Calculated properties

With r2SCAN, we obtain for a Ga dangling bond back-bonded to three N atoms near the Al2O3/Al0.25Ga0.75N(0001) interface (0.9 Å into the Al0.25Ga0.75N from interface 1, the Ga face, (0001), of Al0.25Ga0.75N against Al2O3, total charge 0, reaction: Ga• + H2 → Ga-H + H) (remark: one path at one site in one model; not checked against measurements) a ΔE‡ (forward) of 0.63 eV, an activation energy for the reverse reaction, Ea,r of 0.07 eV and an energy of the final state relative to the initial state of 0.56 eV. With HSE06, we obtain for a threefold-coordinated Si atom bonded to two Ge and one O close to the interface between a HfO2/SiO2 bilayer and Si0.75Ge0.25(001) epitaxially strained to Si (0.4 Å into the Si0.75Ge0.25 from interface 4, the lower (001) face of Si0.75Ge0.25 against SiO2, total charge 0, reaction: Si-F + H2O → Si-OH + HF) (remark: one path at one site in one model; the molecule starts bonded to another atom; not checked against measurements) a ΔE‡ (forward) of 2.49 eV and an energy of the final state relative to the initial state of 2.06 eV. Calculations on a Si dangling bond bonded to two O atoms and one Si atom near the interface between SiO2 and Si(001) in model 2 (0.9 Å into the amorphous SiO2 from interface 1, total charge 0, reaction: Si• + HF → Si-F + H) with r2SCAN+rVV10 (remark: one path at one site in one model; a route with other bond changes is lower; the released atom ends up bonded, not free; an end point may not be fully relaxed; more than one step, with one saddle converged; not checked against measurements) yield a ΔE‡ (forward) of 0.94 eV. Calculations on a Si dangling bond (backed by two Si and one Ge, a centre of the Pb family) near the interface of SiO2 on biaxially strained Si0.5Ge0.5(001) (in-plane lattice constant of Si) (0.9 Å into the Si0.5Ge0.5 from interface 1, total charge 0, reaction: Si• + H2 → Si-H + H) with RPBE (remark: one path at one site in one model; the released atom ends up bonded, not free; the reactants have a lower arrangement; the same calculation in HSE06 missed its lab check) yield a ΔE‡ (forward) of 1.25 eV. With HSE06, we obtain for regular Si-O bonding site near the all-amorphous interface of La2O3 on SiO2 (2.7 Å into the amorphous SiO2 from interface 1, total charge 0, reaction: Si-O + H2 → Si-H + H-O) (remark: one path at one site in one model; may include a change elsewhere in the stack; not checked against measurements) a ΔE‡ (forward) of 1.84 eV, an activation energy for the reverse reaction, Ea,r of 1.86 eV and an energy of the final state relative to the initial state of -0.02 eV. Calculations on near-interface V_O, monoclinic HfO2(001) on amorphous SiO2 (0.2 Å into the monoclinic HfO2 from interface 1, total charge +1, reaction: H in the O vacancy → the vacancy + H on a nearby anion) with HSE06 (remark: one path at one site in one model; a route with other bond changes is lower; an end point may not be fully relaxed; the path dips below its start; not checked against measurements) yield a ΔE‡ (forward) of 2.15 eV. Calculations on an O vacancy near the interface of orthorhombic Hf0.5Zr0.5O2(100) on amorphous Al2O3 (0.0 Å into the amorphous Al2O3 from interface 1, total charge +1, reaction: H in the O vacancy → the vacancy + H on a nearby anion) with HISS (remark: one path at one site in one model; not checked against measurements) yield a ΔE‡ (forward) of 3.00 eV. Calculations on Si dangling bond back-bonded to two Si and one O near the HfO2/Si(001) interface (0.6 Å into the Si from interface 2, the lower (001) face of Si against HfO2, total charge 0, reaction: Si-H → H in one of that atom's back bonds) with HSE06 (remark: one path at one site in one model; this method missed its lab check) yield a ΔE‡ (forward) of 2.09 eV, an activation energy for the reverse reaction, Ea,r of 0.11 eV and an energy of the final state relative to the initial state of 1.98 eV. With RPBE, we obtain for a C dangling bond on a top-layer C_Si antisite back-bonded to three C atoms near the polar-face SiO2/4H-SiC interface (model 4) (0.9 Å into the 4H-SiC from interface 1, the Si face, (0001), of 4H-SiC against SiO2, total charge 0, reaction: C• + H2O → C-OH + H) (remark: one path at one site in one model; not checked against measurements) a ΔE‡ (forward) of 2.25 eV, an activation energy for the reverse reaction, Ea,r of 0.61 eV and an energy of the final state relative to the initial state of 1.64 eV. Calculations on a near-interface N dangling bond back-bonded to two Si and one Ga for Si3N4 on polar GaN faces (1.5 Å into the amorphous Si3N4 from interface 1, the Ga face, (0001), of GaN against Si3N4, total charge 0, reaction: N-H → bare N + H on a nearby anion) with r2SCAN (remark: one path at one site in one model; not checked against measurements) yield a ΔE‡ (forward) of 0.37 eV, an activation energy for the reverse reaction, Ea,r of 0.26 eV and an energy of the final state relative to the initial state of 0.11 eV. Calculations on a Si dangling bond (backed by two Si and one O) near the interface of HfO2/SiO2 on Si(001) (0.6 Å into the Si from interface 1, the upper (001) face of Si against SiO2, total charge 0, reaction: Si• + HF → Si-F + H) with RPBE (remark: one path at one site in one model; the released atom ends up bonded, not free; not checked against measurements) yield a ΔE‡ (forward) of 1.72 eV, an activation energy for the reverse reaction, Ea,r of 1.43 eV and an energy of the final state relative to the initial state of 0.30 eV. Calculations on a dangling bond on a Si atom bound to one other Si and two O atoms in the vicinity of the SiO2 interface on (110) Si0.75Ge0.25 pseudomorphic to Si (1.4 Å into the amorphous SiO2 from interface 1, total charge -1, reaction: Si-H + H in a bond of the channel → bare Si + H2) with HSE06 (remark: one path at one site in one model; the bonds that change differ from those named; this method missed its lab check) yield a ΔE‡ (forward) of 2.16 eV.